Computed values

At the r2SCAN+rVV10 level, F-terminated bixbyite Y2O3(111) (fluorinated, 3.1 bridging F nm⁻²) with an additional 1.0 HF nm⁻² adsorbed (1.94 nm² surface cell) shows a Bader charge state (average net charge) of newly added F attached to 3 Y of -0.85 e and an average F–Y distance for added F with 3 bonded Y neighbours of 2.441 Å.